Simulation summary

We ran r²SCAN+rVV10 shifted to the HSE06 gap on tetragonal RbSbYb [P4/nmm] and found that its refractive index at 589 nm (across c) is 2.97 and its refractive index at 589 nm (along c) is 2.76.
When rhombohedral CdCl₆Li₂Mg [R3] is calculated with r²SCAN shifted to the HSE06 gap, the refractive index at 589 nm (across c) is 1.79 and the refractive index at 589 nm (along c) is 1.78.
We ran r²SCAN+rVV10 shifted to the HSE06 gap on Li2CaNpTe4 [P2/m] and found that its refractive index at 589 nm (at 26° from a) is 2.74, its refractive index at 589 nm (along b) is 2.84 and its refractive index at 589 nm (at 45° from c) is 2.86.
We ran r²SCAN shifted to the HSE06 gap on trigonal As₂BaO₈Zr [P3̄] and found that its refractive index at 589 nm (across c) is 1.76 and its refractive index at 589 nm (along c) is 1.80.
When triclinic C₁₆H₁₆N₂O₂ [P1̄] is calculated with r²SCAN+rVV10 shifted to the HSE06 gap, the refractive index at 589 nm (at 43° from c) is 1.54, the refractive index at 589 nm (at 31° from a) is 1.91 and the refractive index at 589 nm (at 33° from b) is 2.20.
We ran r²SCAN shifted to the HSE06 gap on Cs2RbZrOF5 [I4mm] and found that its refractive index at 589 nm (across c) is 1.53 and its refractive index at 589 nm (along c) is 1.61.
When trigonal Br₃Cl₆Cs₃Sb₂ [P3̄m1] is calculated with r²SCAN+rVV10 shifted to the HSE06 gap, the refractive index at 589 nm (across c) is 2.21 and the refractive index at 589 nm (along c) is 2.22.
When BeTe [P-3m1] is calculated with r²SCAN+rVV10 shifted to the HSE06 gap, the refractive index at 589 nm (across c) is 2.75 and the refractive index at 589 nm (along c) is 2.70. In the lab, BeTe (F-43m) shows a refractive index of 2.65 (at 589 nm).
When Rb2YPuS4 [P2/m] is calculated with r²SCAN+rVV10 shifted to the HSE06 gap, the refractive index at 589 nm (nearly perpendicular to the ab plane) is 2.13, the refractive index at 589 nm (at 4° from a) is 2.36 and the refractive index at 589 nm (along b) is 2.41.
When MgScInSe3 [Cmcm] is calculated with r²SCAN+rVV10 shifted to the HSE06 gap, the refractive index at 589 nm (along a) is 3.27, the refractive index at 589 nm (along b) is 3.38 and the refractive index at 589 nm (along c) is 3.23.
When triclinic C₁₀H₈N₂O₄S [P1̄] is calculated with r²SCAN+rVV10 shifted to the HSE06 gap, the refractive index at 589 nm (at 36° from b) is 1.53, the refractive index at 589 nm (at 13° from a) is 2.03 and the refractive index at 589 nm (at 37° from c) is 2.21.
We ran r²SCAN shifted to the HSE06 gap + SOC on tetragonal GaInSe₄Tl₂ [I4̄] and found that its refractive index at 589 nm (across c) is 3.48 and its refractive index at 589 nm (along c) is 2.88.